DFT results

Zr6CoSe2 in P-62m, No. 189 / r2SCAN / cell volume per atom 19.3 Å³ per atom
Nb2AuAl3 in R-3m, No. 166 / HSE06 / second-order elastic constant C44 115.0 GPa / Hill-averaged Poisson ratio 0.219 / polycrystalline longitudinal sound velocity 6.320 km/s / polycrystalline shear wave velocity 3.792 km/s / Debye characteristic temperature from elastic data 496.3 K
MgB4 in Pnma, -1.2% biaxial strain in the (100) plane / SCAN+rVV10 / electron effective mass 0.45 m₀
MgZn2InGaO6 in Pm, No. 6, (001) biaxial strain, ε = +0.5% / PBEsol / cell volume per atom 12.0 Å³ per atom
RhNi2Cu2Al5 in P4mm, No. 99, under biaxial strain of +1% in the (001) plane, other dimensions fixed / AM05 / density of states within about 0.2 eV of the Fermi energy 0.364 states/eV per atom
Cu2AgSb in P4/mmm, No. 123 / PBEsol / computed electronic band gap 0.00 eV
Cd4MnPd5 in P4/mmm, No. 123, alternating spin-up and spin-down (110) planes / PBEsol / crystal density 10.77 g/cm³ / nearest-neighbor distance averaged over all atoms 2.758 Å
CaC4O4 in I41/amd, No. 141, uniaxial strain ε = +0.8% along [100] / PBEsol / E(ε) − E(0) 0.188 meV/atom / axial stress under uniaxial loading (tensile positive) 0.821 GPa
BaSrW2O8 in I-4, No. 82 / GAM / computed minimum direct energy gap 4.564 eV
HfSeBr2 in R3m, No. 160 / PBEsol (remark: doubtful: it relaxed to a cell whose proportions differ from the given one's by over 8%) / cell volume per atom 28.6 Å³ per atom
Sr6AlInO2 in Fm-3m, No. 225, (001) biaxial strain, ε = -0.75% / r2SCAN / density of states within about 0.2 eV of the Fermi energy 0.852 states/eV per atom / E(ε) − E(0) 0.429 meV/atom / mean in-plane stress σ∥ (positive = tensile) -0.334 GPa
HgZn6Te7 in I-4m2 / r2SCAN / cell parameter a 4.364 Å / unit-cell edge length c 43.39 Å / crystal density 5.972 g/cm³ / nearest-neighbor distance averaged over all atoms 2.664 Å
Ta6HfRu in Fmmm, No. 69 / r2SCAN / cell parameter a 6.612 Å / b 6.615 Å / unit-cell edge length c 12.93 Å / crystal density 16.03 g/cm³ / nearest-neighbor distance averaged over all atoms 2.824 Å
In2Au2Al3Sb7 in R3m, on the lattice of In2Ga2Al3Sb7 / r2SCAN / nearest-neighbor distance averaged over all atoms 2.692 Å / mean bond length between the Au site and its 4 nearest neighbours 2.668 Å
stibnite Sb2S3 in Pnma, +1.5% uniaxial strain along [001], other dimensions held / sX-LDA / computed electronic band gap 1.52 eV [experiment: unstrained Sb2S3 (orthorhombic, Pnma): band gap 1.7 eV (300 K)]
Al3Mo2Cu in P4/mmm, -2% biaxial strain in the (001) plane / TASK / density of states within about 0.2 eV of the Fermi energy 0.446 states/eV per atom
HfRh in P4/mmm, No. 123 / LDA (VWN) / computed electronic band gap 0.00 eV [experiment: HfRh (phase not stated): band gap 0 eV (a metal, no gap)]
GeH8 in I-4m2, No. 119, under 1 GPa / LDA / directionally averaged hole effective mass (harmonic mean) 1.179 m₀
Fe5Al6 in Immm, No. 71, (010) biaxial strain, ε = -1% / PBEsol / density of states within about 0.4 eV of the Fermi energy 0.850 states/eV per atom / spin polarisation of the electronic states near the Fermi level -36.91 % / largest atomic spin magnetic moment 1.814 μ_B / E(ε) − E(0) 1.963 meV/atom / mean in-plane stress σ∥ (positive = tensile) -2.572 GPa
NbSn2 in Fddd / PBEsol / formation energy per atom -0.21 eV atom⁻¹
Na2Hg2GeSn in P-6m2, No. 187 / r2SCAN / density of states within about 0.2 eV of the Fermi energy 0.295 states/eV per atom
Pd3Cu2AgIn2 in R3m, No. 160 / optPBE-vdW / density of states within about 0.2 eV of the Fermi energy 0.362 states/eV per atom
Mn2PtPdNi2 in P4/mmm, at 6 GPa / LDA (VWN) / magnetization M 1.38 μB per atom
Pd7Au in Fm-3m, No. 225 / WC / density of states within about 0.2 eV of the Fermi energy 1.879 states/eV per atom